r²SCAN with HSE06 band edges run on chalcopyrite ZnSnP2 (space group I-42d), Sn on Zn's site, in the growth that favours it most finished: formation energy with Fermi level in mid gap = 0.89 eV